DFT results

When Ga on Hf's site next to W on Hf's site in HfZrO4 (Pc) (polar orthorhombic phase, Hf and Zr in alternate (001) planes, charge -1, spin 1, about C1 symmetry, nucleus: W with 7 O at 1.99 to 2.30 Å, part of the defect and with the most spin) is calculated with PBEsol on HSE06 geometries (remark: transition-metal guests' couplings missed their lab check; the orbital term is left out, and may be large; the isotropic part lacks core polarization), the axial part b of the tungsten-183 hyperfine interaction (A∥ = a<sub>iso</sub> + 2b) is 9.23 MHz.
We ran r2SCAN on HSE06 geometries on a W interstitial (W<sub>i</sub>) in α-gallium nitride (charge +2, spin 1, about Cs symmetry, nucleus: W with 4 N at 1.96 to 2.54 Å and 1 Ga at 2.38 Å, part of the defect and with the most spin) (remark: transition-metal guests' couplings missed their lab check; the orbital term is left out, and may be large; the isotropic part lacks core polarization; in a test radical the isotropic part was over 25% off the all-electron value) and found that its axial part b of the tungsten-183 hyperfine interaction (A∥ = a<sub>iso</sub> + 2b) is 11.7 MHz.